First-principles data

Q: What does r2SCAN+rVV10 give for the (10-11) surface of InSn2Te3 (P-3m1)?
A: The surface energy is 0.37 J/m².

Task: estimate the DFT (r2SCAN) result for the RuSn(100) surface (P2_13, No. 198).
Answer: surface energy 1.39 J/m²

Q: What does DFT (r2SCAN) give for the sodalite-type Cd4Al6O12Te(310) surface (remark: perhaps lowered by a distortion)?
A: The surface energy is 1.41 J/m².

Q: What does DFT (r2SCAN) give for the VW2Mo2(100) surface (C2/m, No. 12)?
A: The surface energy is 3.38 J/m².

Task: estimate the DFT (r2SCAN) result for the Mo5B3(213) surface (I4/mcm, No. 140).
Answer: surface energy 3.01 J/m²

Task: estimate the DFT (r2SCAN) result for a (112) slab of barium calcium tungstate (Ba2CaWO6) (I4/m, No. 87).
Answer: surface energy 1.14 J/m²

Task: estimate the r2SCAN+rVV10 result for the Pb2IClF2(112) surface (P4mm, No. 99).
Answer: surface energy 0.38 J/m²

Task: estimate the DFT (r2SCAN) result for the Sr3WN3(11-20) surface (P6_3/m, No. 176).
Answer: surface energy 0.78 J/m²

Q: What does DFT (r2SCAN) give for the Hf2Pt3(110) surface (I4/mmm, No. 139)?
A: The surface energy is 1.64 J/m².

Q: What does DFT (r2SCAN) give for the wurtz-stannite Cu2ZnGeTe4(010) surface?
A: The surface energy is 0.21 J/m².

Q: What does r2SCAN+rVV10 give for the (311) surface of CdIn2S4 (Fd-3m)?
A: The surface energy is 0.70 J/m².

Task: estimate the DFT (r2SCAN) result for the (331) surface of LaHfPd6 (Fm-3m).
Answer: surface energy 1.64 J/m²

Q: What does DFT (r2SCAN) give for the (110) surface of TiV6Ge (Pm-3)?
A: The surface energy is 2.60 J/m².

Q: What does DFT (r2SCAN) give for the CdInAsS(100) surface (Pca2_1, No. 29)?
A: The surface energy is 0.45 J/m².

Task: estimate the r2SCAN+rVV10 result for the ordered In0.75Ga0.25Sb(321) surface (P-43m, No. 215).
Answer: surface energy 0.46 J/m²

Q: What does DFT (r2SCAN) give for the inverse perovskite Ti3InC(310) surface?
A: The surface energy is 2.35 J/m².